r2SCAN predicts that Ta3W2Mo [Cmm2] has an electron-phonon interaction constant lambda of 0.446 and an electron mean free path λ (300 K) of 8.789 nm. SevenNet-l3i5+D3(BJ) (machine-learned potential) gives YLu2F3Br6 [C2/m] a bulk modulus B of 16 GPa. rVV10 gives Hf2TiS3Se3 [No. 156] (remark: doubtful: the gap is so narrow that the bands may be inverted) a directionally averaged hole effective mass (harmonic mean) of 0.172 mₑ. HSE06 gives BaO [F-43m] a computed smallest valence-to-conduction band gap at the same k-point of 4.767 eV. As measured, BaO (NaCl type, Fm-3m) has a smallest direct gap of 3.98 eV (single crystal, 2 K, direct gap at X point). PBEsol predicts that Sr2Cr3As2O2 [I-4m2] (-3% biaxial strain in the (001) plane) has an atomic volume of 15.8 A^3/atom. PBEsol gives NbMn4Cd [No. 216] a bulk modulus B of 220 GPa. PBEsol gives TiCu2Zn [Fm-3m] (on the lattice of ZrCu2Zn) an average DOS within approximately ±0.2 eV of the Fermi level of 0.477 states/eV per atom, an average v_F of 4.103 10⁵ m/s, a G_VRH of 39.55 GPa, a polycrystalline Young's modulus (Hill) of 102.7 GPa, a C11 of 105.8 GPa and a C12 of 74.59 GPa. PBEsol gives chromium tetraboride [No. 71] (uniaxially strained by +1.6% along [100]) an average DOS within approximately ±0.2 eV of the Fermi level of 0.119 states/eV per atom, a strain energy per atom of 2.566 meV per atom and a uniaxial stress (tension positive) of 6.936 GPa. LDA gives RbMgTlF4 [No. 107] (under biaxial strain of +1.2% in the (001) plane) a strain energy per atom of 1.210 meV per atom and an average in-plane normal stress (+ tensile, − compressive) of 1.387 GPa. r2SCAN predicts that Y2Cu2Sn [No. 65] has a formation enthalpy of -0.52 eV atom⁻¹. r2SCAN predicts that Be2ZnHgSe4 [No. 82] has a directionally averaged hole effective mass (harmonic mean) of 0.330 mₑ. LDA predicts that Nb2W2C3 [No. 44] has an average DOS within approximately ±0.2 eV of the Fermi level of 0.447 states/eV per atom.